Relaxed structures from a DFT study of an Al vacancy near the interface of SiO2 on the polar faces of Al0.25Ga0.75N

They can include metastable forms and reference structures, such as a clean host or a free molecule. Learned potentials proposed many of the starting structures, and made any amorphous part.

A periodic cell (Al19Ga59H6N75O73Si33, charge +2, net moment 1 μB), relaxed in HSE06:
265
Lattice="11.4786 0 0 -0.4415 11.4701 0 0.8757 -0.6175 24.9292" pbc="T T T"
N 2.288 8.835 0.395
O 2.875 5.578 0.483
N 5.573 5.766 0.484
N 8.524 7.262 0.53
N 5.552 8.289 0.542
N 4.601 11.116 0.537
N 0.032 6.509 0.648
N 9.368 4.196 0.661
N 1.879 0.446 0.836
N 7.22 1.949 0.819
N 0.988 3.399 0.823
N 10.758 9.636 0.849
N 7.819 10.421 0.844
N 10.365 1.181 0.91
N 4.131 2.767 0.859
N 6.345 4.998 0.911
Ga 1.789 7.122 1.227
Ga 4.121 9.327 1.221
Ga 6.772 0.101 1.341
Ga 3.74 0.864 1.3
Ga 11.148 4.727 1.332
Ga 10.272 7.835 1.347
Al 1.064 10.103 1.287
Ga 9.006 2.417 1.432
Ga 8.241 5.558 1.408
Ga 7.205 8.623 1.364
Al 0.575 1.663 1.473
Ga 5.874 3.068 1.524
Ga 2.715 3.891 1.469
Al 9.491 10.922 1.48
N 1.956 7.03 3.167
N 4.108 9.266 3.196
N 1.111 10.017 3.185
N 6.771 0.135 3.28
N 3.735 0.908 3.252
N 0.63 1.677 3.317
N 8.976 2.446 3.348
N 2.8 4.03 3.335
N 11.167 4.728 3.257
N 8.061 5.498 3.291
N 10.277 7.772 3.261
N 7.172 8.54 3.278
N 9.452 10.841 3.329
N 5.917 3.251 3.376
N 5.009 6.247 3.429
Ga 1.964 0.364 3.889
Al 3.312 5.798 3.897
Ga 0.171 6.511 3.902
Al 5.414 7.975 3.863
Al 2.397 8.781 3.867
Ga 10.796 9.56 3.907
Ga 7.656 10.323 3.949
Ga 4.574 11.049 3.921
Ga 10.331 1.162 3.964
Ga 7.215 1.906 3.991
Ga 4.124 2.697 3.97
Ga 1.023 3.471 3.967
Ga 9.406 4.237 3.975
Al 6.281 5.053 3.955
Ga 8.504 7.293 3.965
N 1.948 0.373 5.816
N 6.351 4.984 5.841
N 3.207 5.779 5.809
N 0.188 6.482 5.848
N 5.427 8.08 5.79
N 2.406 8.76 5.786
N 10.784 9.55 5.829
N 10.325 1.149 5.877
N 7.196 1.872 5.904
N 4.12 2.687 5.881
N 0.997 3.474 5.876
N 9.456 4.244 5.89
N 8.527 7.284 5.882
N 7.63 10.351 5.884
N 4.599 11.047 5.871
Al 1.932 7.009 6.438
Al 6.765 0.119 6.502
Ga 3.706 0.875 6.494
Ga 0.626 1.652 6.494
Ga 8.986 2.427 6.489
Ga 5.905 3.221 6.52
Ga 2.782 3.999 6.476
Al 11.194 4.727 6.483
Ga 5.01 6.282 6.471
Ga 10.312 7.779 6.49
Ga 7.167 8.547 6.527
Al 4.149 9.285 6.455
Ga 1.072 10.061 6.468
Ga 9.436 10.816 6.477
Ga 8.084 5.493 6.552
N 1.933 6.989 8.33
N 6.764 0.135 8.386
N 3.679 0.913 8.435
N 0.659 1.604 8.424
N 8.984 2.411 8.393
N 2.817 3.943 8.399
N 11.192 4.694 8.354
N 10.29 7.796 8.422
N 4.182 9.262 8.362
N 1.076 10.123 8.42
N 9.448 10.794 8.398
N 5.871 3.249 8.457
N 8.048 5.468 8.488
N 5.068 6.271 8.482
N 7.144 8.51 8.478
Ga 2.39 8.786 8.923
Ga 10.319 1.127 8.994
Ga 7.214 1.933 9.045
Al 4.122 2.702 8.96
Ga 9.425 4.191 9.047
Ga 3.29 5.714 9.037
Ga 0.128 6.488 8.967
Ga 7.665 10.31 9.019
Ga 4.566 11.065 9.039
Al 1.966 0.395 9.062
Ga 1.042 3.417 9.059
Al 6.324 4.981 9.147
Ga 8.524 7.265 9.125
Ga 10.788 9.564 9.095
Al 5.426 8.029 9.152
N 4.094 2.746 10.791
N 2.367 8.709 10.847
N 10.311 1.137 10.889
N 0.167 6.505 10.886
N 7.704 10.314 10.928
N 2.003 0.406 11.008
N 7.263 1.933 10.986
N 1.001 3.331 10.995
N 9.442 4.125 10.951
N 3.215 5.746 11.018
N 4.536 11.04 11.02
N 6.323 4.952 11.105
N 8.547 7.258 11.058
N 5.351 8.095 11.142
N 10.837 9.597 11.086
Al 1.888 6.976 11.188
Ga 6.799 0.13 11.529
Ga 3.813 1.02 11.512
Ga 11.206 4.691 11.549
Al 0.56 1.559 11.569
Al 9.032 2.387 11.568
Ga 5.829 3.103 11.585
Ga 1.186 10.066 11.576
Ga 9.443 10.85 11.557
Ga 2.758 3.917 11.658
Ga 8.168 5.426 11.687
Ga 7.226 8.557 11.68
Al 3.951 9.346 11.658
Ga 4.984 6.235 11.811
Ga 10.339 7.758 11.76
O 5.088 1.993 13.036
O 2.692 9.693 13.115
O 11.727 0.964 13.181
H 2.813 3.812 13.181
O 6.94 -0.073 13.295
O 9.323 2.144 13.256
O 11.372 5.147 13.289
H 10.547 7.864 13.28
O 8.684 5.269 13.409
O 7.553 8.92 13.442
O 4.999 6.061 13.639
O 9.098 11.049 13.705
Si 10.31 1.09 13.953
Si 7.52 10.411 14.02
Si 10.071 5.23 14.22
Si 5.203 2.254 14.65
O 3.3 7.68 14.71
Si 3.006 9.252 14.694
O 6.366 3.4 14.828
O 4.377 10.047 14.926
Si 4.169 6.336 14.99
O 3.718 2.673 15.137
O 10.148 3.987 15.25
O 3.027 5.202 15.242
O 10.083 6.523 15.235
O 10.634 1.444 15.494
O 6.952 10.467 15.543
O 5.618 1 15.565
O 1.151 3.231 15.694
Si 2.691 3.724 15.801
O 1.839 9.509 15.795
Si 5.405 10.901 15.827
Si 11.069 2.935 16.018
O 7.756 5.525 15.978
Si 7.12 4.014 16.127
Si 8.94 6.611 16.349
O 5.078 6.514 16.371
O 8.583 8.194 16.587
O 10.862 9.589 16.671
O 8.137 2.945 16.788
Si 0.924 9.325 17.128
O 5.949 4.21 17.236
O 4.978 10.524 17.331
O 2.992 3.758 17.371
Si 9.422 9.329 17.385
O 10.631 3.017 17.594
Si 5.608 5.716 17.711
O 8.563 10.676 17.688
O 9.466 6.143 17.821
O 1.037 7.868 17.889
Si 9.086 2.904 18.104
O 1.399 10.443 18.219
O 6.926 6.209 18.596
Si 3.127 4.582 18.72
O 4.387 5.599 18.762
O 8.902 1.535 18.925
O 9.832 8.844 18.89
Si 4.934 10.976 18.864
Si 8.445 -0.002 19.003
O 4.438 0.835 19.021
O 1.821 5.502 18.967
Si 8.441 5.705 18.986
O 8.596 4.092 19.127
O 6.868 -0.051 19.246
Si 1.392 7.029 19.242
Si 1.653 -0.444 19.718
O 4.441 9.683 19.732
O 2.012 1.127 19.831
O 3.351 3.387 19.782
Si 3.489 1.79 19.929
O 2.596 7.795 19.986
Si 9.923 9.796 20.201
O 11.18 10.79 20.203
O 11.619 6.848 20.307
O 8.633 10.738 20.316
O 8.959 6.35 20.406
Si 3.276 9.083 20.679
O 2.164 10.259 20.785
Si 10.23 7.103 21.044
O 10.033 8.666 21.346
O 4.17 1.754 21.398
O 5.553 -0.52 22.033
O 3.624 8.586 22.215
Si 5.096 0.948 22.384
O 10.271 6.529 22.707
O 6.487 1.69 22.81
O 6.2 8.621 22.858
Ga 7.084 3.325 22.952
O 1.656 7.207 23.17
O 11.46 4.243 23.267
O 10.188 1.903 23.368
O 5.432 3.961 23.392
O 8.675 3.973 23.375
O 7.535 6.31 23.369
O 1.564 0.906 23.479
Si 2.689 8.385 23.519
Ga 5.999 10.297 23.463
O 8.149 -0.536 23.569
O 4.922 6.516 23.638
O 8.761 8.418 23.577
O 1.998 9.867 23.64
O 10.327 10.4 23.571
O 4.125 0.686 23.704
Ga 12.036 5.899 23.663
Si 10.173 3.425 23.799
Si 9.016 6.87 23.75
Si 6.329 7.383 23.79
Ga 11.311 0.608 23.869
Si 2.715 -0.048 24.013
Si 8.866 9.949 24.016
Si 4.959 5.113 24.351
H 8.096 1.241 24.729
H 1.892 2.714 24.733
H 5.007 2.138 24.774
H 11.544 9.121 24.763

A periodic cell (Al19Ga59H6N75O73Si33, charge +1, net moment 2 μB), relaxed in HSE06:
265
Lattice="11.4786 0 0 -0.4415 11.4701 0 0.8757 -0.6175 24.9292" pbc="T T T"
N 2.265 8.835 0.418
O 2.755 5.595 0.465
N 8.483 7.225 0.526
N 4.582 11.112 0.533
N 9.35 4.175 0.623
N 6.341 4.817 0.611
N 5.534 8.303 0.554
N 5.349 5.613 0.712
N -0.006 6.51 0.654
N 1.851 0.427 0.839
N 7.203 1.908 0.824
N 0.955 3.39 0.822
N 7.808 10.387 0.842
N 10.348 1.16 0.907
N 4.096 2.76 0.876
N 10.732 9.607 0.857
Ga 1.754 7.113 1.223
Ga 4.106 9.326 1.212
Ga 6.758 0.079 1.325
Ga 3.72 0.869 1.274
Ga 11.101 4.719 1.31
Ga 8.088 5.475 1.304
Ga 10.214 7.802 1.337
Al 1.035 10.089 1.286
Ga 8.982 2.404 1.394
Ga 2.688 3.908 1.443
Ga 7.18 8.592 1.352
Al 0.554 1.654 1.459
Ga 5.872 3.094 1.488
Al 9.471 10.903 1.468
N 3.702 0.896 3.243
N 11.13 4.721 3.244
N 8.005 5.476 3.229
N 1.92 7.025 3.172
N 4.075 9.258 3.197
N 1.077 10.007 3.189
N 6.742 0.117 3.273
N 0.6 1.669 3.31
N 8.944 2.435 3.323
N 2.764 4.027 3.324
N 10.237 7.758 3.257
N 7.139 8.526 3.273
N 9.421 10.831 3.323
N 5.882 3.235 3.363
N 4.972 6.238 3.445
Al 5.383 7.974 3.844
Ga 1.934 0.355 3.87
Ga 10.295 1.158 3.935
Ga 4.094 2.69 3.938
Ga 0.989 3.467 3.942
Ga 9.357 4.233 3.928
Al 6.25 5.03 3.919
Al 3.267 5.788 3.883
Ga 0.134 6.5 3.881
Ga 8.459 7.257 3.923
Al 2.364 8.772 3.856
Ga 10.76 9.544 3.888
Ga 7.625 10.308 3.927
Ga 4.542 11.042 3.901
Ga 7.179 1.897 3.959
N 1.913 0.364 5.807
N 6.315 4.973 5.82
N 3.171 5.771 5.802
N 0.154 6.473 5.836
N 5.391 8.07 5.78
N 2.372 8.751 5.782
N 10.745 9.539 5.817
N 10.288 1.144 5.855
N 7.16 1.862 5.884
N 4.084 2.679 5.864
N 0.963 3.469 5.859
N 9.417 4.238 5.858
N 8.487 7.265 5.854
N 7.593 10.339 5.869
N 4.564 11.038 5.862
Ga 4.978 6.27 6.445
Al 1.897 7 6.422
Al 4.115 9.276 6.436
Ga 1.035 10.049 6.441
Ga 9.396 10.811 6.443
Al 6.732 0.111 6.476
Ga 3.675 0.87 6.469
Ga 0.587 1.648 6.459
Ga 8.948 2.425 6.456
Ga 5.869 3.211 6.494
Ga 2.749 3.989 6.455
Al 11.154 4.719 6.454
Ga 8.046 5.48 6.525
Ga 10.268 7.762 6.455
Ga 7.135 8.533 6.499
N 11.155 4.687 8.331
N 1.9 6.982 8.321
N 4.146 9.252 8.349
N 6.728 0.129 8.366
N 3.645 0.907 8.421
N 0.617 1.605 8.395
N 8.947 2.409 8.367
N 5.836 3.242 8.442
N 2.786 3.937 8.387
N 10.245 7.782 8.392
N 1.034 10.11 8.403
N 9.402 10.794 8.369
N 8.011 5.458 8.469
N 5.035 6.262 8.471
N 7.109 8.501 8.458
Al 4.091 2.698 8.946
Ga 0.09 6.483 8.938
Ga 2.358 8.779 8.905
Al 1.92 0.392 9.003
Ga 10.278 1.125 8.961
Ga 7.18 1.926 9.023
Ga 1.008 3.415 9.03
Ga 9.388 4.186 9.025
Ga 3.258 5.707 9.024
Ga 10.728 9.551 9.039
Ga 7.623 10.303 8.993
Ga 4.536 11.052 9.014
Al 6.292 4.972 9.133
Ga 8.483 7.253 9.103
Al 5.394 8.019 9.136
N 4.065 2.73 10.79
N 2.325 8.715 10.846
N 10.275 1.134 10.86
N 9.413 4.122 10.935
N 0.13 6.506 10.857
N 7.658 10.311 10.904
N 1.947 0.397 10.95
N 7.238 1.926 10.963
N 0.973 3.33 10.97
N 3.183 5.743 11.016
N 8.509 7.25 11.039
N 10.763 9.586 11.03
N 4.503 11.027 11.003
N 6.297 4.945 11.098
N 5.321 8.088 11.126
Al 1.85 6.972 11.176
Ga 3.753 0.985 11.415
Ga 1.094 10.06 11.428
Ga 6.761 0.131 11.52
Al 0.521 1.564 11.528
Al 9.002 2.383 11.546
Ga 11.178 4.691 11.524
Ga 9.392 10.853 11.526
Ga 5.81 3.097 11.592
Ga 2.727 3.909 11.655
Ga 8.144 5.422 11.685
Ga 10.296 7.749 11.732
Ga 7.193 8.555 11.665
Al 3.924 9.332 11.683
Ga 4.96 6.234 11.803
O 11.72 0.977 13.143
O 5.164 2.062 13.063
O 9.312 2.15 13.236
H 2.784 3.794 13.179
H 10.526 7.877 13.247
O 2.841 9.598 13.162
O 6.926 -0.091 13.283
O 11.391 5.166 13.256
O 8.713 5.293 13.399
O 7.553 8.921 13.425
O 5.006 6.098 13.634
O 9.096 11.058 13.667
Si 10.309 1.1 13.925
Si 7.523 10.411 14.007
Si 10.103 5.245 14.207
Si 5.278 2.29 14.672
Si 3.098 9.248 14.757
O 6.425 3.448 14.871
O 3.371 7.681 14.885
Si 4.233 6.325 15.029
O 4.438 10.075 15.032
O 3.785 2.669 15.174
O 10.208 3.991 15.223
O 10.135 6.531 15.23
O 3.091 5.186 15.257
O 10.66 1.451 15.461
O 7.014 10.49 15.547
O 5.716 1.038 15.582
O 1.212 3.216 15.681
Si 2.748 3.715 15.826
O 1.894 9.549 15.815
Si 5.48 10.944 15.887
Si 11.124 2.934 15.993
O 7.841 5.525 16.015
Si 7.2 4.016 16.173
O 5.185 6.458 16.381
Si 9.015 6.626 16.371
O 8.664 8.213 16.601
O 10.928 9.632 16.707
O 8.225 2.933 16.796
Si 0.996 9.378 17.161
O 6.053 4.187 17.309
O 3.029 3.765 17.4
Si 9.489 9.351 17.416
O 5.088 10.605 17.407
O 10.714 3.019 17.573
Si 5.694 5.699 17.749
O 8.608 10.682 17.724
O 9.553 6.172 17.839
O 1.109 7.928 17.938
Si 9.178 2.908 18.112
O 1.474 10.512 18.237
O 7.009 6.218 18.617
Si 3.185 4.599 18.744
O 4.454 5.606 18.774
O 9.015 1.543 18.941
O 9.905 8.862 18.916
Si 5.466 -0.445 18.952
O 1.889 5.54 18.969
Si 8.528 5.718 19.004
Si 8.53 0.018 19.05
O 4.523 0.874 19.122
O 8.7 4.109 19.116
O 6.96 -0.004 19.324
Si 1.465 7.062 19.277
Si 1.734 -0.401 19.751
O 3.404 3.422 19.82
O 4.526 9.712 19.789
O 2.107 1.161 19.923
Si 3.583 1.837 20.034
O 2.682 7.812 20.019
Si 10.011 9.808 20.231
O 11.257 10.816 20.216
O 11.694 6.859 20.339
O 9.034 6.375 20.415
O 8.722 10.75 20.353
Si 3.346 9.106 20.718
O 2.228 10.272 20.804
Si 10.301 7.109 21.08
O 10.13 8.678 21.371
O 4.289 1.863 21.488
O 5.688 -0.373 22.041
O 3.665 8.637 22.263
Si 5.184 1.049 22.513
O 10.297 6.518 22.725
O 6.212 8.618 22.857
O 6.472 1.805 23.164
O 8.799 4.037 23.216
O 1.708 7.173 23.159
O 10.214 1.892 23.339
O 11.549 4.211 23.27
Ga 7.09 3.489 23.355
O 5.352 4.074 23.368
O 7.494 6.288 23.397
O 1.555 0.877 23.466
Si 2.705 8.371 23.543
Ga 6.016 10.296 23.46
O 8.174 -0.56 23.569
O 8.771 8.381 23.553
O 10.337 10.366 23.587
O 4.114 0.63 23.717
Si 10.213 3.424 23.746
Ga 0.588 5.883 23.666
O 4.859 6.58 23.71
Si 8.994 6.825 23.745
O 1.965 9.834 23.652
Si 6.3 7.386 23.817
Ga 11.299 0.586 23.864
Si 2.697 -0.079 24.011
Si 8.871 9.907 24.016
Si 4.933 5.164 24.425
H 8.051 1.217 24.733
H 1.86 2.715 24.73
H 5.014 2.162 24.792
H 11.522 9.099 24.771

A periodic cell (Al19Ga59H6N75O73Si33, net moment 1 μB), relaxed in HSE06:
265
Lattice="11.4786 0 0 -0.4415 11.4701 0 0.8757 -0.6175 24.9292" pbc="T T T"
N 2.259 8.83 0.427
N 6.355 4.732 0.469
O 2.753 5.593 0.463
N 8.466 7.203 0.53
N 5.532 8.358 0.531
N 4.566 11.117 0.533
N 9.355 4.164 0.6
N -0.007 6.506 0.661
N 1.841 0.419 0.843
N 7.194 1.889 0.828
N 0.952 3.389 0.829
N 5.345 5.617 0.77
N 7.806 10.375 0.845
N 10.345 1.155 0.91
N 4.082 2.76 0.886
N 10.722 9.593 0.86
Ga 1.766 7.091 1.213
Ga 4.099 9.33 1.208
Ga 6.747 0.07 1.313
Ga 3.713 0.881 1.265
Ga 11.084 4.712 1.3
Ga 8.005 5.421 1.252
Ga 10.192 7.782 1.329
Ga 7.165 8.572 1.345
Al 1.025 10.08 1.284
Ga 8.97 2.404 1.371
Ga 2.691 3.93 1.438
Al 0.55 1.654 1.456
Ga 5.875 3.134 1.457
Al 9.464 10.897 1.462
N 3.683 0.9 3.245
N 11.108 4.72 3.242
N 7.972 5.47 3.205
N 1.9 7.024 3.177
N 4.056 9.264 3.202
N 1.059 10.005 3.193
N 6.724 0.115 3.271
N 0.584 1.668 3.31
N 8.925 2.435 3.311
N 2.744 4.033 3.329
N 10.214 7.754 3.256
N 7.118 8.525 3.273
N 9.405 10.829 3.321
N 5.861 3.243 3.35
N 4.936 6.259 3.597
Ga 1.918 0.355 3.86
Ga 10.274 1.161 3.916
Ga 7.154 1.904 3.936
Ga 4.08 2.699 3.922
Ga 0.971 3.47 3.929
Ga 9.327 4.238 3.904
Al 6.223 5.035 3.91
Al 3.236 5.79 3.906
Ga 0.114 6.499 3.868
Ga 8.43 7.243 3.899
Al 5.362 7.987 3.862
Al 2.348 8.767 3.85
Ga 10.739 9.538 3.875
Ga 7.605 10.305 3.911
Ga 4.523 11.046 3.89
N 1.89 0.364 5.807
N 10.262 1.146 5.843
N 9.395 4.239 5.846
N 6.304 4.96 5.826
N 3.125 5.765 5.829
N 0.128 6.473 5.833
N 8.46 7.261 5.842
N 5.375 8.097 5.801
N 2.35 8.749 5.785
N 10.72 9.538 5.811
N 7.137 1.862 5.872
N 4.062 2.682 5.86
N 0.939 3.469 5.855
N 7.572 10.341 5.861
N 4.539 11.044 5.861
Ga 0.559 1.652 6.437
Ga 8.922 2.429 6.435
Al 11.129 4.718 6.439
Ga 4.955 6.271 6.384
Al 1.866 7 6.425
Ga 10.239 7.757 6.433
Al 4.091 9.284 6.434
Ga 1.01 10.046 6.423
Ga 9.37 10.816 6.42
Al 6.71 0.113 6.458
Ga 3.654 0.876 6.455
Ga 5.848 3.209 6.486
Ga 2.724 3.983 6.453
Ga 8.025 5.477 6.515
Ga 7.119 8.537 6.491
N 11.13 4.688 8.323
N 1.873 6.985 8.33
N 4.119 9.252 8.349
N 6.702 0.131 8.354
N 3.62 0.908 8.421
N 0.585 1.611 8.377
N 8.92 2.413 8.354
N 5.811 3.24 8.443
N 2.763 3.933 8.392
N 10.214 7.775 8.375
N 1.002 10.105 8.395
N 9.369 10.8 8.351
N 7.989 5.457 8.465
N 5.012 6.26 8.458
N 7.089 8.501 8.454
Ga 10.248 1.128 8.939
Al 4.071 2.7 8.945
Ga 0.062 6.483 8.927
Ga 2.334 8.78 8.896
Al 1.884 0.395 8.96
Ga 7.156 1.926 9.012
Ga 0.983 3.418 9.017
Ga 9.363 4.186 9.016
Ga 3.242 5.708 9.011
Ga 10.683 9.546 9
Ga 7.593 10.305 8.979
Ga 4.516 11.047 8.998
Al 6.267 4.975 9.12
Ga 8.456 7.249 9.093
Al 5.372 8.012 9.117
N 10.247 1.136 10.842
N 4.046 2.718 10.799
N 11.582 6.509 10.847
N 2.293 8.725 10.847
N 1.897 0.393 10.906
N 9.392 4.123 10.93
N 7.623 10.314 10.892
N 7.219 1.923 10.952
N 0.952 3.332 10.961
N 3.162 5.744 11.016
N 8.483 7.247 11.032
N 10.706 9.58 10.992
N 4.474 11.017 10.996
N 6.279 4.945 11.096
N 5.303 8.082 11.108
Al 1.825 6.973 11.164
Ga 3.699 0.957 11.331
Ga 1.025 10.058 11.325
Ga 6.729 0.136 11.517
Al 0.49 1.569 11.502
Al 8.979 2.383 11.536
Ga 11.157 4.694 11.513
Ga 9.355 10.858 11.502
Ga 5.799 3.099 11.596
Ga 2.705 3.907 11.655
Ga 8.126 5.422 11.687
Ga 10.266 7.747 11.718
Ga 7.168 8.555 11.65
Al 3.913 9.31 11.689
Ga 4.944 6.236 11.798
O 11.71 0.981 13.117
O 5.239 2.125 13.099
O 9.304 2.156 13.226
H 2.765 3.788 13.18
O 11.396 5.177 13.242
H 10.508 7.893 13.23
O 2.943 9.474 13.204
O 6.909 -0.1 13.277
O 8.724 5.308 13.399
O 7.548 8.921 13.409
O 5.008 6.145 13.634
O 9.087 11.064 13.648
Si 10.306 1.104 13.908
Si 7.518 10.41 13.995
Si 10.116 5.254 14.205
Si 5.336 2.328 14.699
Si 3.154 9.239 14.812
O 6.459 3.502 14.922
Si 4.293 6.318 15.068
O 3.48 7.702 15.075
O 4.419 10.172 15.095
O 3.831 2.671 15.2
O 10.243 3.996 15.214
O 10.162 6.536 15.235
O 3.133 5.187 15.255
O 10.681 1.457 15.439
O 7.035 10.49 15.54
O 5.804 1.086 15.613
O 1.251 3.215 15.669
Si 2.786 3.719 15.833
O 1.894 9.541 15.809
Si 5.521 10.987 15.92
Si 11.161 2.933 15.978
O 7.902 5.513 16.059
Si 7.258 4.01 16.226
O 5.276 6.38 16.398
Si 9.063 6.63 16.397
O 8.694 8.213 16.618
O 10.943 9.647 16.729
O 8.291 2.912 16.808
Si 1.015 9.383 17.168
O 3.059 3.785 17.406
O 6.14 4.15 17.396
Si 9.506 9.356 17.44
O 5.178 10.64 17.448
O 10.774 3.01 17.563
Si 5.759 5.668 17.797
O 8.611 10.678 17.751
O 9.615 6.187 17.861
O 1.123 7.936 17.951
Si 9.246 2.899 18.124
O 1.509 10.521 18.233
O 7.069 6.213 18.65
Si 3.22 4.606 18.76
O 4.5 5.601 18.797
O 9.925 8.863 18.934
Si 5.516 -0.421 18.995
O 9.089 1.538 18.958
O 1.93 5.556 18.973
Si 8.593 5.718 19.027
Si 8.568 0.025 19.088
O 4.556 0.885 19.141
O 8.779 4.109 19.116
Si 1.498 7.074 19.29
O 7.002 0.037 19.385
Si 1.769 -0.394 19.75
O 3.427 3.424 19.828
O 4.568 9.722 19.804
O 2.134 1.169 19.918
O 2.723 7.831 20.009
Si 3.61 1.843 20.059
O 11.29 10.818 20.207
Si 10.05 9.805 20.25
O 9.089 6.378 20.433
O 11.738 6.859 20.358
O 8.763 10.747 20.381
Si 3.383 9.117 20.732
O 2.263 10.282 20.801
Si 10.35 7.106 21.116
O 10.191 8.68 21.387
O 4.299 1.864 21.512
O 5.684 -0.365 22.053
O 3.676 8.636 22.271
Si 5.208 1.066 22.546
O 10.323 6.515 22.744
O 6.213 8.601 22.831
O 8.85 4.049 23.141
O 6.488 1.809 23.195
O 1.717 7.168 23.157
O 10.236 1.888 23.315
O 5.34 4.075 23.329
O 11.595 4.194 23.266
O 7.491 6.288 23.394
O 1.556 0.86 23.461
Ga 7.112 3.518 23.472
O 8.794 8.367 23.544
Ga 6.013 10.274 23.456
O 8.171 -0.584 23.566
Si 2.716 8.359 23.553
O 10.335 10.361 23.596
O 4.114 0.628 23.729
Si 10.228 3.426 23.712
Ga 0.612 5.867 23.676
O 4.852 6.567 23.731
Si 8.991 6.807 23.75
O 1.974 9.824 23.654
Si 6.284 7.377 23.813
Ga 11.3 0.581 23.868
Si 2.701 -0.087 24.015
Si 8.87 9.889 24.02
Si 4.991 5.133 24.452
H 8.028 1.213 24.736
H 1.859 2.722 24.738
H 5.004 2.183 24.802
H 11.513 9.087 24.774
